Simulation summary

formula	symmetry	case	method	remark	result
Na$_2$AgBiS$_4$	P2	-	PBEsol	-	formation energy -0.51 eV/atom
MnFe$_7$	Im$\bar{3}$m	-	AM05	-	near-Fermi-level density of states (DOS, window half-width ≈ 0.2 eV) 1.129 states/eV per atom; spin polarization ratio near the Fermi energy 51.12 %; highest spin magnetic moment among all atomic sites 2.098 μ_B
ordered TaW$_{0.8}$Mo$_{0.2}$	P4/mmm	+3% uniaxial deformation along [110]	r²SCAN+SOC	-	near-Fermi-level density of states (DOS, window half-width ≈ 0.2 eV) 0.671 states/eV per atom
Li$_2$TaO$_3$	Immm	-	LAK	doubtful: it includes the strain energy of another functional's geometry	formation energy -2.61 eV/atom
Li$_3$CuBr$_6$	R3	-	HSE06	-	net magnetization 0.20 μB per atom
PuGa$_2$	P6/mmm	-	r2SCAN	-	near-Fermi-level density of states (DOS, window half-width ≈ 0.2 eV) 0.929 states/eV per atom; mean Fermi speed 2.508 10⁵ m/s; spin polarization ratio near the Fermi energy 44.61 %; highest spin magnetic moment among all atomic sites 5.329 μ_B
LaNb$_2$Al$_4$	I4/mmm	-	r2SCAN	-	V/N 19.4 Å³ per atom
Mg$_2$Rh$_2$Ga$_3$	C2/m	-	r2SCAN	-	near-Fermi-level density of states (DOS, window half-width ≈ 0.2 eV) 0.327 states/eV per atom
BaLaFeBiO$_6$	Cm	-	HSE12s	-	highest spin magnetic moment among all atomic sites 4.213 μ_B
LaPd$_6$Bi	P4/mmm	-	HSE06	doubtful: it includes the strain energy of another functional's geometry	formation energy -0.70 eV/atom
RbZnAuTe$_2$	Cmme	-1.2% isotropic strain within the (010) plane	HSE06	-	calculated smallest direct gap 2.651 eV; E$_{strain}$ 1.006 meV per atom; avg. in-plane stress (+ = tension) -0.363 GPa
Pb$_4$CdSe$_5$	I4/mmm	-	GFN1-xTB (tight binding)	-	c$_{44}$ 11.70 GPa; Poisson's ratio (Voigt–Reuss–Hill average) 0.325; longitudinal sound velocity v$_l$ (polycrystalline) 3.581 km s⁻¹; isotropic aggregate V$_S$ 1.823 km s⁻¹; Debye temperature from elastic constants 205.4 K